Crystal, Symmetry, Method, Result
CuSn4 intermetallic, P4/mmm, r2SCAN meta-GGA, nearest neighbours (Cu–Sn) 2.77 Å
C11H8IN3O, P-1, r2SCAN+rVV10, nearest neighbours (H–N) 1.02 Å; nearest neighbours (C–H) 1.08 Å; nearest neighbours (C–O) 1.23 Å; nearest neighbours (C–N) 1.33 Å; nearest neighbours (C–C) 1.38 Å; nearest neighbours (C–I) 2.10 Å
lithium titanium molybdenum oxide Li4TiMoO6, C2, r2SCAN+U, nearest neighbours (Ti–O) 1.92 Å; nearest neighbours (Mo–O) 1.99 Å; nearest neighbours (Li–O) 2.09 Å
AgCo(SO4)2, P-1, r2SCAN+U, nearest neighbours (S–O) 1.46 Å; nearest neighbours (Co–O) 1.96 Å; nearest neighbours (Ag–O) 2.74 Å
ThV2O6(SeO3), Pbcm, r2SCAN meta-GGA, nearest neighbours (V–O) 1.65 Å; nearest neighbours (Se–O) 1.68 Å; nearest neighbours (Th–O) 2.35 Å
Ti6IrZn intermetallic, Pm-3, r2SCAN meta-GGA, nearest neighbours (Ti–Ti) 2.51 Å; nearest neighbours (Ti–Ir) 2.81 Å; nearest neighbours (Ti–Zn) 2.81 Å
RbAg2BiCl6, R3, r2SCAN+rVV10, nearest neighbours (Ag–Cl) 2.65 Å; nearest neighbours (Bi–Cl) 2.68 Å; nearest neighbours (Rb–Cl) 3.18 Å
Pt2Cu intermetallic, Pnma, r2SCAN meta-GGA, nearest neighbours (Pt–Cu) 2.64 Å
cesium neodymium terbium sulfide Cs2NdTbS4, P-3m1, r2SCAN+rVV10, nearest neighbours (Tb–S) 2.79 Å; nearest neighbours (Nd–S) 2.85 Å; nearest neighbours (Cs–S) 3.47 Å
yttrium tin sulfide Y3SnS2, Immm, r2SCAN meta-GGA, nearest neighbours (Y–S) 2.82 Å; nearest neighbours (Y–Sn) 2.91 Å
CuGeTeO6, C2/c, r2SCAN+U, nearest neighbours (Ge–O) 1.86 Å; nearest neighbours (Te–O) 1.91 Å; nearest neighbours (Cu–O) 1.98 Å
CmZr2F12, C2/m, r2SCAN meta-GGA, nearest neighbours (Zr–F) 2.03 Å; nearest neighbours (Cm–F) 2.28 Å
V2Si, Pnma, r2SCAN meta-GGA, nearest neighbours (V–Si) 2.50 Å; nearest neighbours (V–V) 2.55 Å
La2InBi, Cmcm, r2SCAN+rVV10, nearest neighbours (In–In) 3.01 Å; nearest neighbours (La–Bi) 3.23 Å
Hf2ZrCoIr2Al3, Amm2, r2SCAN meta-GGA, nearest neighbours (Co–Al) 2.46 Å; nearest neighbours (Ir–Al) 2.72 Å; nearest neighbours (Hf–Ir) 2.75 Å; nearest neighbours (Zr–Ir) 2.78 Å
C15H14CuIN6O2, P-1, r2SCAN+rVV10, nearest neighbours (C–H) 1.08 Å; nearest neighbours (N–N) 1.31 Å; nearest neighbours (O–N) 1.35 Å; nearest neighbours (C–N) 1.36 Å; nearest neighbours (Cu–N) 2.00 Å; nearest neighbours (Cu–I) 2.63 Å